First-principles data

Q: What does MACE-MPA-0 (machine-learned potential) give for cubic TiVRhGa (space group F-43m)?
A: The V/N is 14.2 A^3/atom.

Task: estimate the DFT-r2SCAN result for YCd2BiO6 (space group R3).
Answer: unit cell dimension a 5.688 angstrom and c lattice constant 14.89 angstrom